{"formula": "ordered Ga0.2Al0.8Sb", "sg": "R3m", "xc": "AM05", "remark": "doubtful: it includes the strain energy of another functional's geometry", "ΔEf [eV/atom]": -0.09}
{"formula": "La2PtSe", "sg": "R-3m", "xc": "SOGGA", "ΔEf [eV/atom]": -1.42}